Formula	Symmetry	Case	Theory	Remark	Result
a free-standing (100) film of 6 cation layers cut from β (C2/m) Ga2O3	-	indexed on a 12.2 × 3.0 × 5.8 Å cell, 2×1 cell, with 2 H2O taken up on each face per 35 Å² cell	r2SCAN+rVV10	not checked against measurements; sensitive to the arrangement of H	average bond length in cation layer 1 from the surface with the higher vacuum level 1.916 Å; average bond length in cation layer 2 from the surface with the higher vacuum level 1.931 Å; average bond length in cation layer 3 from the surface with the higher vacuum level 1.929 Å; average bond length in cation layer 4 from the surface with the higher vacuum level 1.930 Å; average bond length in cation layer 5 from the surface with the higher vacuum level 1.929 Å; average bond length in cation layer 6 from the surface with the higher vacuum level 1.941 Å
β-silicon nitride	-	O in an interstitial position (O$_{i}$), net spin 0 μB at charge 0 and 1 μB at charge -1	HISS	a lower electronic state was found; one charge is never the lowest (negative U); from an extrapolated curve; such values missed their lab check	relaxation energy in charge state -1, from the equilibrium geometry of charge state 0 4.42 eV; mean number of phonons emitted (Huang–Rhys factor) on relaxing in charge state -1 from the charge 0 geometry 79
a-InGaZnO$_{4}$ model prepared by cooling at 270 K/ps	-	O atom (bonded to 1 Ga and 2 Zn; 3.49 Å from the defect) at an O vacancy (charge 0; the missing O was bonded to 1 In, 1 Ga and 2 Zn; nearest metals In at 1.6 Å, Zn at 1.8 Å, Ga at 2.3 Å, Zn at 2.8 Å and Ga at 3.4 Å)	DFT (r2SCAN)	not checked against measurements; a learned potential made the glass; with the core hole its sign may differ	O 1s binding energy shift in the initial-state approximation, relative to the O mean in the pristine film 0.05 eV; initial-state contribution to the O 1s binding energy shift, referenced to the same atom with no defect present -0.16 eV
layered hexagonal (held flat) AlN with In on 8.33% of the cation sites, with the dopants confined to every second basal plane	-	stress-free, Al44In4N48 cell	r2SCAN+rVV10	-	effective coordination of Al atoms 4.5; mean bond distance of Al to its bonded neighbours 1.952 Å; effective coordination of In atoms 4.9; mean bond distance of In to its bonded neighbours 2.120 Å; effective coordination of N atoms 4.5; mean bond distance of N to its bonded neighbours 1.961 Å
polar orthorhombic (Pca2_1) ZrO$_{2}$, Sn on 3.12% of cation sites, uncompensated O vacancies on 1.56% of O sites	-	stress-free, one quasi-random Zr31SnO63 cell	r2SCAN+rVV10	-	mean Born effective charge on Sn atoms 3.47 e; mean Born effective charge on Zr atoms 5.38 e; mean Born effective charge on O atoms -2.70 e
the reaction Al(EtCp)I* → AlI* + (EtCp)* on Al/Ir-terminated IrAl(110)	-	-	harmonic transition-state theory on r2SCAN+rVV10//rev-vdW-DF2	the same calculation in rev-vdW-DF2 missed its lab check on barriers	log10(k$_{1}$/s⁻¹), forward step, T = 200 °C 9.2; log10(k$_{1}$/s⁻¹), forward step, T = 300 °C 10.0; log10(k$_{1}$/s⁻¹), forward step, T = 400 °C 10.5; log10 of the reverse rate coefficient in s⁻¹ per surface site at 300 °C, for unit coverages of the reacting species 11.0
the N-terminated rock-salt TaN(111) / Al-terminated θ-CuAl2(110) junction	-	listed from the bottom up, matched at 7:3 surface cells, strained by up to 1.6%, each crystal's close-packed rows turned from the last one's by 17°	LAK + Landauer transport	the same calculation in r2SCAN missed its lab check on sharp joins of pure metals; an idealized interface; may not be converged	resistance–area product (RA) 5.83 fΩ m²; mode-averaged reflection probability of electrons injected from the bottom TaN electrode 91.0 %; mean electron reflection probability for incidence from the upper CuAl$_{2}$ 83.0 %; conductance per area from the Landauer formula 0.1493 ×10¹⁵ S/m²
Pt4 cluster on W(110)	-	unreacted with the surface	DFT (PBEsol)	the same calculation in r2SCAN+rVV10 missed its lab check	energy of the heaped or upright form less the flat-lying form 2.22 eV
germanium (Ge)	-	Zn in an interstitial position (Zn$_{i}$)	hybrid DFT (HSE06)	an unsure finite-size correction; a lower state may be missing; spin-orbit coupling matters here, and is left out; this method missed its lab check	(+1/0) charge transition level above the VBM 0.47 eV; (+1/0) charge transition level below the CBM 0.28 eV
Si3Ge (P-4m2) with Al on 6.25% of the Ge sites (7.5×10²⁰ cm⁻³)	-	ordered alloy, periodic array of neutral dopants, at the undoped r2SCAN lattice, no spin-orbit coupling	LAK on r2SCAN geometries	the same calculation in HSE06 missed its lab check	computed ΔE$_{g}$ (undoped host, same hole density, jellium background) 0.015 eV; hole optical mass in the jellium-doped pure host at equal carrier density 0.360 m0; unscreened plasma energy of the undoped host at the same hole concentration with a jellium background 1.70 eV
Σ11 (441)/(-2-25)[1-10] asymmetric tilt grain boundary in CsCl-type RuAl	-	-	r2SCAN + Landauer transport	this method missed its lab check on pure metals' clean boundaries; may not be converged	resistance–area product (RA) 1.32 fΩ m²; 1 − T̄ for electrons incident from the (441) grain (T̄ = mean transmission probability) 64.3 %; 1 − T̄ for electrons incident from the (-2-25) grain (T̄ = mean transmission probability) 63.9 %; conductance per area from the Landauer formula 0.4874 ×10¹⁵ S/m²
iridium (Ir)	No. 225	Ti on one Ir site paired with O displaced from the center of a second, vacant Ir site, 108-site supercell, 4.56 Å apart, on lattice sites 3.85 Å apart, sharing no host neighbours, O beside 3 Ir	DFT (r2SCAN)	-	closest O-Ir contact 2.01 Å; off-centre shift of oxygen relative to its lattice site 1.11 Å
TaNiGe	Pnma	r2SCAN structure, axes b < a < c	hybrid DFT (HSE06)	-	areal ballistic conductance for transport normal to the (001) plane 0.307 ×10¹⁵ S/m²; areal ballistic conductance for transport normal to the (100) plane 0.468 ×10¹⁵ S/m²; areal ballistic conductance for transport normal to the (010) plane 0.358 ×10¹⁵ S/m²; areal ballistic conductance for transport normal to the (110) plane 0.360 ×10¹⁵ S/m²; areal ballistic conductance for transport normal to the (101) plane 0.414 ×10¹⁵ S/m²; areal ballistic conductance for transport normal to the (011) plane 0.347 ×10¹⁵ S/m²
clean Ru(0001) surface	-	reaction [C4H9S]* + Ru(chd)(CO)3 → [C4H9S]Ru(chd)(CO)2* + CO (Ru(chd)(CO)3 = tricarbonyl(1,3-cyclohexadiene)ruthenium) at a full inhibitor layer of butanethiol (bound by BuSH → C4H9S* + ½ H2; 5.7 per nm²), 1.57 nm² cell, gas at 10 Pa	transition-state theory on optB88-vdW//r2SCAN+rVV10	not checked against measurements; from a constrained structure, not a true saddle; with estimated vibrations	common logarithm of the forward reaction rate coefficient (per second, from the adsorbed state) at 250 °C -50.7
HfO$_{2}$/Si(001) stack	-	O atom (bonded to 1 Si at 1.61 Å and 1 Hf at 1.98 Å with an angle of 171°; 1.0 Å into the amorphous HfO2 from the interface) in a stack	HSE06 ΔSCF	atoms' shifts narrowly missed their lab check; one small model of the interface	O 1s core-level shift with respect to the mean binding energy in the a-HfO$_{2}$ interior -0.02 eV
bare CoSi$_{2}$(111) slab whose topmost trilayer is Si–Co–Si	-	C atom (in CH3; bonded to 3 H, and to Si of the surface) of reacted AlMe2(OiPr) (split into C4H10AlO (on Co and Si) and CH3 (on Si)), coverage 0.91 per nm²	RPBE ΔSCF on r2SCAN+rVV10 geometries	not checked against measurements; other products may be lower	C 1s binding energy plus adsorbate-free surface work function, minus the 1s binding energy of C bonded to 3 H and Al in gaseous dimethylaluminium isopropoxide -0.98 eV
tetragonal (P42/nmc) ZrO2	-	clamped to the polar phase's (101) plane at -2% biaxial strain, in its own lowest orientation	DFT (PBEsol)	not checked against measurements	minimum pseudocubic lattice parameter 4.950 Å; intermediate-length cell edge in the pseudocubic setting 5.093 Å; pseudocubic long-axis length 5.191 Å
adsorbed Mo(cyclo-C(CHCH$_{3}$)CHCHCHCHCH) on the (111) facet of molybdenum	-	-	optB88-vdW//rev-vdW-DF2	the same calculation in rev-vdW-DF2 missed its lab check	formation energy E$_{f}$ with respect to solid molybdenum and gaseous CH$_{4}$ and H$_{2}$ 5.45 eV
gaseous GaMe(tBu)	-	name: (tert-butyl)(methyl)gallium	ωB97M-V//ωB97X-D3(BJ)	not checked against measurements	vertical ionization energy 6.70 eV; AIE 5.72 eV; EA_v 0.71 eV; adiabatic electron affinity (AEA) 1.12 eV; VDE (anion) 1.38 eV
silicon (100) surface (2×1) whose dimers each carry one hydrogen atom and one OH group, with all the groups on the same side of the row	-	F atom (in C4F5; bonded to C; F-C 1.36 Å) of reacted hexafluorobutadiene (split into C4F5 (on Si) and F (on Si)), coverage 0.85 per nm²	PBEsol ΔSCF on r2SCAN+rVV10 geometries	not checked against measurements; other products may be lower	F 1s XPS peak shift on the binding-energy scale (zero at F bonded to C in gas-phase C$_{4}$F$_{6}$, with its heavy neighbor 1.35 Å away) -2.01 eV
CF$_{2}$C(O)OH + F⁺ + 2e⁻ channel in the electron ionization of gas-phase CF$_{3}$COOH	-	parent molecule: trifluoroacetic acid	CCSD(T)//ωB97X-D3(BJ)	-	thermodynamic threshold (T = 0 K) 22.43 eV
gas-phase reaction MgCl(OSiMe3) → MgCl + OSiMe3	-	-	ωB97M(2)//PBE0-D3(BJ)	not checked against measurements	enthalpy of bond dissociation at 298 K 468.9 kJ mol⁻¹
gaseous c-C4H6F2	-	name: 1,1-difluorocyclobutane	ωB97X-D3(BJ)	-	bond length between C and F 1.368 Å; length of the shortest C-C bond 1.528 Å; largest bonded C–C distance 1.553 Å; bond length between C and H 1.090 Å
α-cristobalite SiO2(101) with 4.9 single silanols per nm²	-	reaction O-H* + SiMe3Cl → O-SiMe3* + HCl (first ligand exchange), 1.63 nm² cell	transition-state theory on ωB97M-V//r2SCAN+rVV10 with a CCSD(T) cluster correction	r2SCAN+rVV10 missed its lab check on barriers	log10(k/s⁻¹) from the adsorbed state at 300 °C 1.7; log10(k/s⁻¹) from the adsorbed state at 400 °C 3.2